Simulation summary

A Si atom (bonded to 2 H and I, and to N of the surface) of intact adsorbed SiH2I2 on non-crystalline Si₃N₄ functionalized with NH₂ at 4.3 groups/nm² and NH at 4.3 groups/nm² (surface concentration Γ = 0.86 nm⁻²) was studied in r²SCAN on r²SCAN+rVV10 geometries (remark: one small patch, and a learned potential made the glass; the surface is metastable, as it has a lower form; partly dissociated, with a bond stretched by over 18%), where its Bader atomic charge q(Si) in the electronic ground state equals 2.49 e, its Bader atomic charge q(Si) in the core-hole final state, hole charge counted equals 1.50 e and its core-hole-induced increase in the adsorbate's Bader electron count (overestimates CT) equals 0.32. Within r²SCAN on r²SCAN+rVV10 geometries, a surface Si atom (bonded to 3 O, and to C of the adsorbate; 3.5 Å below the adsorbate-free surface's top heavy atom) beside reacted AlEt3 (split into C4H10Al (on O) and C2H5 (on Si)) on am-SiO₂ with a surface OH concentration of 4.1 per nm² (surface concentration Γ = 0.69 nm⁻²) (remark: one small patch, and a learned potential made the glass; the surface is metastable, as it has a lower form; other products may be lower) is found to have a Bader atomic charge q(Si) in the electronic ground state of 3.11 e and a Bader atomic charge q(Si) in the core-hole final state, hole charge counted of 2.97 e. A surface Si atom (bonded to 3 Si, and to C of the adsorbate; 0.5 Å below the adsorbate-free surface's top heavy atom) beside intact adsorbed Cr(CO)6 on clean Si(100)-p(2×2) with buckled dimers (surface concentration Γ = 0.85 nm⁻²) was studied in r²SCAN on r²SCAN+rVV10 geometries, where its Bader atomic charge q(Si) in the electronic ground state equals 0.44 e and its Bader atomic charge q(Si) in the core-hole final state, hole charge counted equals -0.86 e. Within r2SCAN meta-GGA, the (B_C–O_C) defect complex in 4H-silicon carbide (space group P6₃mc) (4H phase, q = -1, C lattice site with 4 C–Si distances of 1.89 Å) is found to have a Si Bader charge (one atom, 3.2 Å from the defect center) of 2.02 e, a Si Bader charge (one atom, 3.5 Å from the defect center) of 2.49 e, a C Bader charge (mean of 2 atoms, 3.9 Å from defect centre) of -2.75 e, a Si Bader charge (one atom, 4.2 Å from the defect center) of 2.73 e and a C Bader charge (one atom, 4.4 Å from the defect center) of -2.66 e. Within r²SCAN on r²SCAN+rVV10 geometries, a surface Si atom (bonded to 4 Ni and Si, and to Cl of the adsorbate; level with the adsorbate-free surface's top heavy atom; one of 2 alike) beside intact adsorbed TiCl4 on NiSi(010) (clean surface, Pnma indexing, b = shortest axis) (surface concentration Γ = 0.89 nm⁻²) (remark: the thin slab distorts; the surface is metastable, as it has a lower form; may be in another magnetic state; at best metastable, as a reacted form is lower) is found to have a Bader atomic charge q(Si) in the electronic ground state of 0.71 e, a Bader atomic charge q(Si) in the core-hole final state, hole charge counted of -0.05 e and a max–min spread in initial-state Si 2p3/2 chemical shifts among like atoms of 0.11 eV.